DFT results

When HfZrTiN₃ (space group P6̄m2, hexagonal) ((0001) biaxial strain, ε = -0.5%) is calculated with DFT (LDA), the electronic density of states near the Fermi level (within about 0.4 eV) is 0.305 states/eV per atom.

When ZnSiO₃ (space group Imm2, orthorhombic) (+2% biaxial strain in (010), no Poisson relaxation) is calculated with DFT-PBEsol, the average distance from each atom to its closest neighbor is 1.859 Å, the min. O–1NN distance is 1.812 Å and the maximum first-shell bond length around oxygen is 2.036 Å.

When Sn₄S₇Se (space group R3m, rhombohedral) (+2.4% axial strain along [112̄0] at fixed cross-section) is calculated with DFT-PBEsol, the average distance from each atom to its closest neighbor is 2.585 Å, the min. Se–1NN distance is 2.693 Å and the maximum first-shell bond length around selenium is 2.709 Å.

When TiMo (space group Cmmm, orthorhombic) is calculated with rSCAN, the electronic density of states near the Fermi level (within about 0.2 eV) is 1.105 states/eV per atom and the mean Fermi velocity ⟨vF⟩ is 4.681 10⁵ m/s.

When Cu2GePAs (space group P4mm) is calculated with DFT-PBE, the E_f is 0.15 eV per atom.

When Sn₂Ge₂Se₃Te (space group Pm, monoclinic) ([010]–[001] shear strain: +1.12%) is calculated with HSE06@PBE (remark: doubtful: the k-points may have missed a band edge, or a crossing of bands), the computed Eg (direct) is 1.122 eV.

We ran r2SCAN+rVV10 on GeHf₃O₈ (space group Immm, orthorhombic) and found that its electron effective mass is 0.57 m₀.

When Ga₃BP₄ (space group R3m, rhombohedral) is calculated with GFN1-xTB (tight binding), the volume per atom is 20.0 Å³ per atom.

We ran rev-vdW-DF2 on MgCdPb₂O₄ (space group P4mm, tetragonal) (at a pressure of 6 GPa) and found that its lattice constant a is 4.077 Å, its c-axis lattice parameter is 7.296 Å, its ρ_calc is 8.423 g/cc, its average distance from each atom to its closest neighbor is 2.178 Å, its min. Cd–1NN distance is 2.167 Å and its maximum first-shell bond length around cadmium is 2.167 Å.

When LaOs₃Pb₂ (space group P6/mmm, hexagonal) (at a pressure of 3 GPa) is calculated with DFT-PBEsol, the lattice constant a is 5.691 Å, the c-axis lattice parameter is 4.320 Å, the ρ_calc is 15.40 g/cc, the average distance from each atom to its closest neighbor is 2.809 Å and the ⟨d⟩ from the Os site to its 8 NNs is 2.780 Å.

We ran MACE-MPA-0 (machine-learned potential) on HfNb₂MoN₄ (space group P2/m, monoclinic) ((001) biaxial strain, ε = +2%) and found that its energy difference ΔE with respect to the unstrained lattice is 13.40 meV atom⁻¹ and its ⟨σ∥⟩ (tension positive) is 9.026 GPa.

We ran DFT-PBE on HfWN₂ (space group P6̄m2, hexagonal) and found that its electronic density of states near the Fermi level (within about 0.2 eV) is 0.168 states/eV per atom and its mean Fermi velocity ⟨vF⟩ is 2.630 10⁵ m/s.

When an isolated sheet of Sn₂SSe is calculated with DFT-PBE, the VBM depth below vacuum is 4.26 eV.

In the lab, SiC (3C, F-43m) shows a smallest direct gap of 6.0 eV (298 K). When 4H-SiC (space group P63mc) is calculated with DFT-HSE06, the computed Eg (direct) is 4.407 eV.

We ran DFT-r2SCAN on GeSi4C5 (space group R3m) and found that its E_f is -0.21 eV per atom.

When In₆PAs₅ (space group P3m1, trigonal) is calculated with PBE0, the computed band gap Eg is 1.21 eV.